Computed values

## fluorite-type CoSi₂, -1% (001) biaxial strain
RPBE results
computed band gap E_g: 0.00 eV

## PtSnS₂Se₂ [#10]
PBE+D3(BJ) results
cell volume per atom: 21.6 Å^3/atom

## ordered Sc₀.₇₅Al₀.₂₅N [#65]
PET-MAD-S 1.6 (machine-learned potential) results
formation energy per atom: -1.97 eV per atom

## Ga₃InSe₃S [#156], +1% (0001) biaxial strain
vdW-DF-cx results
harmonic mean of the directional hole effective masses: 0.142 m_e
strain energy E_s: 1.506 meV/atom
average of the two in-plane principal stresses (tension taken as positive): 0.916 GPa

## CaF2 [P42/mnm], +3.6% biaxial strain in the (001) plane
r²SCAN results
strain energy E_s: 11.61 meV/atom
average of the two in-plane principal stresses (tension taken as positive): 3.624 GPa

## GeSiO4 [R-3m]
SevenNet-0+D3(BJ) (machine-learned potential) results
cell volume per atom: 19.0 Å^3/atom

## WTaC₂ [#156], uniaxial [11̄00] strain of -3.6%
r²SCAN results
N(E) within ~0.2 eV of E_F: 0.556 states/eV per atom
average band velocity magnitude at E_F: 3.471 10⁵ m/s
stress along the uniaxial loading direction (positive for tension): -3.624 GPa

## ordered In₀.₂₅Ga₀.₇₅Te [#156]
LDA results
formation energy per atom: -0.29 eV per atom

## TiGe [#194]
PBEsol results
N(E) within ~0.2 eV of E_F: 0.480 states/eV per atom
average band velocity magnitude at E_F: 3.196 10⁵ m/s

## Ge₂SbAlSe₅ [#156], -1.6% (0001) biaxial strain
rev-vdW-DF2 results
cell volume per atom: 22.9 Å^3/atom

## BiSb3Se2Te4 [Imm2], at 0.5 GPa
PBEsol results
cell volume per atom: 29.0 Å^3/atom

## InLi₃ [#225]
revPBE results
cell volume per atom: 19.2 Å^3/atom